According to DFT-PBEsol, LuPt7 in Fm-3m has a computed electronic band gap of 0.0 eV.